Computed values

AlAuB4 (space group P6/mmm) (at 9 GPa) was studied in DFT (LDA), where its density of states within about 0.2 eV of the Fermi level equals 0.136 states/eV per atom.
SrCu4P3 (space group P4/mmm) was studied in HSEsol, where its density of states within about 0.2 eV of the Fermi level equals 0.215 states/eV per atom.
Within DFT-HSE06, NiAs-type TiS is found to have a density of states within about 0.2 eV of the Fermi level of 0.350 states/eV per atom, a mean Fermi velocity of 3.254 10⁵ m/s, a shear modulus (Hill average) of 91.38 GPa, a Young's modulus (Hill average) of 229.6 GPa, an elastic constant C11 of 210.3 GPa and an elastic constant C12 of 130.9 GPa.
trigonal Y2Pt3PdGa2 (space group P3m1) was studied in r2SCAN+SOC, where its density of states within about 0.2 eV of the Fermi level equals 0.493 states/eV per atom.
orthorhombic TaHf2Cr4Mo (space group Pmmm) was studied in N12, where its density of states within about 0.2 eV of the Fermi level equals 1.144 states/eV per atom.
rhombohedral Ga3Sn2 (space group R-3m) was studied in WC, where its density of states within about 0.2 eV of the Fermi level equals 0.437 states/eV per atom.
orthorhombic Sb2Al3PAs4 (space group Imm2) was studied in vdW-DF-cx, where its density of states within about 0.2 eV of the Fermi level equals 0.353 states/eV per atom.
hexagonal MoNi3 (space group P63/mmc) was studied in vdW-DF3-opt1, where its density of states within about 0.2 eV of the Fermi level equals 1.030 states/eV per atom.
rhombohedral Co2S3 (space group R-3c) was studied in AM05, where its density of states within about 0.2 eV of the Fermi level equals 0.304 states/eV per atom.
Within DFT-PBEsol, tetragonal Mg4Sc2N (space group I4/mmm) is found to have a density of states within about 0.2 eV of the Fermi level of 1.053 states/eV per atom, a shear modulus (Hill average) of 34.52 GPa, a Young's modulus (Hill average) of 86.12 GPa, an elastic constant C11 of 97.49 GPa, an elastic constant C12 of 50.62 GPa and an elastic constant C13 of 36.07 GPa.
Within AM05, orthorhombic PtCu3 (space group Pmm2) is found to have a density of states within about 0.2 eV of the Fermi level of 0.351 states/eV per atom.
Within HISS, orthorhombic Ta2Co3NiSi4 (space group C222) (keeping the Hf2Co3NiSi4 lattice) is found to have a density of states within about 0.2 eV of the Fermi level of 0.317 states/eV per atom.
Within DFT-PBEsol, CoB (space group Pnma) (-0.75% biaxial strain in the (100) plane) is found to have a density of states within about 0.2 eV of the Fermi level of 0.218 states/eV per atom, an energy relative to the unstrained cell of 1.510 meV/atom and a mean in-plane stress, positive in tension of -3.914 GPa.
tetragonal Ta4RhAl (space group I422) was studied in DFT-HSE06, where its density of states within about 0.2 eV of the Fermi level equals 0.741 states/eV per atom, its elastic constant C11 equals 257.6 GPa, its elastic constant C12 equals 204.6 GPa, its elastic constant C13 equals 175.4 GPa, its elastic constant C33 equals 292.6 GPa and its elastic constant C44 equals -10.01 GPa.
Within DFT-HSE06, orthorhombic WNbPt2 (space group Cmmm) is found to have a density of states within about 0.2 eV of the Fermi level of 0.541 states/eV per atom and a mean Fermi velocity of 5.563 10⁵ m/s.
Within WC, Nb5Te4 (space group I4/m) (+3.38% shear strain between [001] and [100]) is found to have a density of states within about 0.2 eV of the Fermi level of 0.620 states/eV per atom.